With r2SCAN-D4//ωB97X-D3(BJ), we obtain for the gas-phase dissociative ionization e⁻ + C6H5Br → C6H4Br⁺ (SMILES Brc1[c]cccc1) + H + 2 e⁻ (parent molecule: bromobenzene) a thermochemical threshold energy at 0 K of 13.21 eV.
Calculations on Ti on Ru's site next to a vacancy of Ru in hcp Ru in P63/mmc (in the lowest form on its migration path) with RPBE (remark: a rival form or path lies close; the same calculation in PBEsol missed its lab check) yield a lowest principal value of the elastic dipole (positive if it expands the crystal) of -5.0 eV, a middle principal value of the elastic dipole (positive if it expands the crystal) of -4.4 eV and a highest principal value of the elastic dipole (positive if it expands the crystal) of -1.2 eV.